DFT results

| formula | case | method | remark | oxygen-17 isotropic hyperfine coupling (HFC) [MHz] | ¹⁷O hyperfine principal value (smallest in magnitude) [MHz] | principal ¹⁷O hyperfine coupling constant of intermediate magnitude [MHz] | ¹⁷O hyperfine principal value (largest in magnitude) [MHz] |
|---|---|---|---|---|---|---|---|
| amorphous InGaZnO4 of low density (5.53 g/cm³) | O atom (neighbours In at 2.09 Å (which has 5 O), In at 2.20 Å (5 O), In at 2.23 Å (6 O), In at 2.30 Å (6 O); 2.4 Å from the defect) at an O vacancy (charge +1; the missing O was bonded to 2 In and 2 Ga; nearest metals Ga at 1.9 Å, In at 2.1 Å, Ga at 2.5 Å, In at 2.6 Å and Ga at 3.4 Å) | LAK on r2SCAN geometries | not checked against measurements; a learned potential made the glass; this form is never the stable one in HSE06 | -60.4 | -52.2 | -52.2 | -76.7 |